First-principles data

- ordered In0.5Al1.5O3 in Pm, #6: rSCAN (remark: doubtful: it includes the strain energy of another functional's geometry) formation energy per atom -2.73 eV/atom
- ordered Na0.5Li0.5AgSe in P4mm, #99: PET-OMat-S (machine-learned potential) C11 68.96 GPa, C12 16.21 GPa, C13 28.64 GPa, C33 57.47 GPa, C44 -2.93 GPa
- Pb6SSe2Te3 in C2/m, #12, under biaxial strain of +3.6% in the (001) plane: DFT (PBEsol) lattice parameter along the a axis 7.917 Å, unit-cell edge length b 13.71 Å, c 7.396 Å, mass density 8.041 g/cm³, mean distance to the closest neighbouring atom 3.088 Å, shortest center-to-vertex distance in the Se coordination polyhedron 3.093 Å
- Cu2NI in I-4m2: DFT-LDA lattice parameter along the a axis 3.544 Å, c 11.96 Å, mass density 5.927 g/cm³, mean distance to the closest neighbouring atom 2.009 Å, shortest center-to-vertex distance in the I coordination polyhedron 2.586 Å, longest I bond length in the first coordination shell 2.586 Å
- A15 Cr3Pt, initial space group P42/mmc: rVV10 D(E) averaged from about 0.2 eV below to about 0.2 eV above EF 1.603 states/eV per atom, energy difference ΔE with respect to the P63/mmc phase 8.11 meV per atom
- WSe3 in P4/ncc, #130: revTPSS formation energy per atom -0.02 eV/atom
- GaAlNP in P3m1, #156, +1.5% shear deformation between [11-20] and [1-100]: DFT (PBE) mean distance to the closest neighbouring atom 2.076 Å, shortest center-to-vertex distance in the Al coordination polyhedron 2.053 Å, longest Al bond length in the first coordination shell 2.079 Å
- Al3As2PO12 in C2, #5: DFT (PBE) formation energy per atom -2.21 eV/atom